DFT results

With transition-state theory on rev-vdW-DF2//r2SCAN+rVV10, we obtain for the etch step (*O)3Si(OH) + HF(g) + HF(g) → (*O)3SiF + HF(g) + H2O(g) (HF replacing OH, with a second HF as the proton's relay) on a-SiO2 with a free-OH surface coverage of 1.4 groups/nm² (Si site, reactant r(Si-O) = 1.62, 1.63, 1.65, 1.66 Å, rupture of the 1.62 Å bond, A_cell = 1.45 nm²) (remark: r2SCAN+rVV10 missed its lab check on barriers; a higher saddle may lie on the way; one patch of a glass that a learned potential made; one site of one small amorphous model; the surface is metastable, as it has a lower form) a log10 of the rate constant of crossing the barrier in s⁻¹ (from the adsorbed state, 25 °C) of -4.8, a log10 of the rate constant of crossing the barrier in s⁻¹ (from the adsorbed state, 250 °C) of 3.2 and a log10 of the rate constant of crossing the barrier in s⁻¹ (from the adsorbed state, 600 °C) of 7.6. With RPBE on rescaled r2SCAN geometries, we obtain for a free-standing 0.98 nm diameter [110] nanowire of IrAl in Pm-3m (24 atoms per repeat, as Al12Ir12) a density of states at the Fermi level of 0.647 states/(eV atom). With DFT-PBEsol, we obtain for lutetium iridium germanide (Lu3Ir2Ge3) in Cmcm (crystal structure from r²SCAN, cell edges a, b, c in order of increasing length) a mean Fermi velocity of 4.71 ×10⁵ m/s. Calculations on a lone Ir atom on free-standing graphene with a V3 trivacancy (adatom at its binding site) with r2SCAN+rVV10 (remark: this method missed its lab check) yield a distance from the sheet's mid-plane of 0.00 Å.